Calculations on interstitial H near the interface of amorphous HfO2 on monolayer WSe2 (0.4 Å into the monolayer WSe2 from interface 1, bonded to 1 O at charge +1, bonded to 1 Hf at charge -1) with HSE06+D3(BJ) (remark: one site in one model; one charge is only metastable; its depth differs with its charge; this method missed its lab check; includes rebonding) yield a vertical level above valence band of monolayer WSe2 (charge 0 to +1) of 0.15 eV, an energy gained by relaxing the defect in charge state +1 from the geometry of charge state 0 of 2.64 eV and a ΔQ (+1/0) of 15.6 amu^½ Å.

With HSE06+D3(BJ), we obtain for a onefold-coordinated O atom bonded to a single Al near the interface of amorphous Al2O3 on monolayer WSe2 (distance from interface 2 into the amorphous Al2O3: 1.0 Å) (remark: one site in one model; a metastable level; not converged with the cell's size; this method missed its lab check; includes rebonding) a vertical level above valence band of monolayer WSe2 (charge +1 to 0) of 1.15 eV, an energy gained by relaxing the defect in charge state 0 from the geometry of charge state +1 of 1.12 eV and a ΔQ (+1/0) of 25.3 amu^½ Å.